## In₃Ga₃As₂P₄ (No. 25)
B1WC results
theoretical band gap: 1.38 eV

## Hf₂Ta₂C₃ (No. 139)
HSE06 results
theoretical band gap: 0.00 eV